Crystal  Symmetry  Theory  Remark  Calculated band gap [eV]
In3AsS3  P21/m  HISS+SOC  doubtful  0.52